Simulation summary

## low-density non-crystalline InGaZnO$_4$ (mass density 5.24 g/cm³), O atom (bonded to 2 Ga and 2 Zn; to 2 Ga and 1 Zn without the defect; 3.22 Å from the defect) at an O vacancy with one H 2.4 Å away (charge -1; as H on metal; the missing O was bonded to 1 Ga and 2 Zn; the metals nearest to the vacant site are Zn at 1.5 Å, Ga at 1.6 Å, Zn at 1.6 Å, Zn at 3.5 Å and Ga at 3.6 Å)
LAK on r²SCAN geometries results
remark: such values missed their lab check; a learned potential made the glass; metals trap two of the electrons, and in HSE06 such forms are almost never as stable as charge +1
NQCC C_Q for ¹⁷O: 3.23 MHz

## bare α-Al$_2$O$_3$ (0001) substrate, surface O atom (bonded to 3 Al, and to Al of the adsorbate; 0.2 Å below the adsorbate-free surface's top heavy atom; one of 3 alike) beside intact adsorbed AlMeCl2, areal coverage of 0.73 per square nanometer
r²SCAN on r²SCAN+rVV10 geometries results
Bader atomic charge q(O) in the electronic ground state: -1.69 e
net Bader charge of the core-ionized oxygen atom, core-hole charge included: -0.98 e

## the aqueous cleavage of the Ge-Si bond of GeH2F-SiH3 (a cluster model of SiGe) by HF2⁻, 3 further explicit waters, etchant at 1 mol/L, a second alternative to the lowest path found, associative path
ωB97M-V/C-PCM//B3LYP-D4 results
remark: this method missed its lab check; rough, as a constrained structure stands in for a saddle; ωB97M-V's barriers for Ge and SiGe are far above those from measured etch rates
activation free energy at 25 °C (largest rise from the reactants or any earlier minimum): 153.2 kJ/mol

## anation of [Ce(H$_2$O)$_8$]³⁺ by C$_6$H$_8$N$_3$O$_2$⁻ in aqueous medium to yield [Ce(C$_6$H$_8$N$_3$O$_2$)(H$_2$O)$_7$]²⁺ and H$_2$O, ligand, in any protonation state: L-histidinate
ωB97M-V/C-PCM//B3LYP-D4 with no outer waters results
remark: the same calculation in ωB97M-V/SMD missed its lab check
log10 of the association constant at 25 °C: 19.9